Task: estimate the PET-MAD-S 1.6 (machine-learned potential) result for ZrScGe$_{2}$As$_{2}$ [P4mm, tetragonal].
Answer: mean atomic volume 19.2 Å³ per atom

Task: estimate the PBEsol result for Ag$_{5}$Zn$_{3}$Y$_{2}$Ba$_{2}$ [P1, triclinic].
Answer: mean atomic volume 23.5 Å³ per atom

Q: What does HISS give for GaSH [P-6m2, hexagonal]?
A: The mean atomic volume is 11.7 Å³ per atom.

Task: estimate the PET-OMat-S (machine-learned potential) result for Al$_{3}$NiCuRu [P3m1, trigonal].
Answer: mean atomic volume 13.0 Å³ per atom